* Ga5PAs3Sb in Imm2, orthorhombic: GFN1-xTB (tight binding) Voigt–Reuss–Hill shear modulus 27.66 GPa, Hill-averaged Young's modulus 71.70 GPa, Poisson's ratio (Hill) 0.296, Vickers hardness HV from an empirical formula 4.176 GPa, longitudinal acoustic velocity (polycrystalline average) 4.418 km/s, shear sound speed (polycrystalline) 2.378 km/s
* Na4AuBr2Cl in P2/m, monoclinic: PET-OMAD-S (machine-learned potential) Voigt–Reuss–Hill shear modulus 11.75 GPa, Hill-averaged Young's modulus 30.21 GPa, Poisson's ratio (Hill) 0.286, longitudinal acoustic velocity (polycrystalline average) 3.136 km/s, shear sound speed (polycrystalline) 1.718 km/s, Debye characteristic temperature from elastic data 194.4 K